Simulation summary

PET-OMat-S (machine-learned potential) run on Ti3Pt [Pm-3n], +4.5% shear strain between [001] and [110] finished: E_strain = 5.613 meV/atom, τ_shear = 2.645 GPa
revTPSS run on tetragonal zirconium molybdenum nitride ZrMoN [P4/nmm, #129], at 12 GPa finished: density of states within about 0.2 eV of the Fermi energy = 0.409 states/eV per atom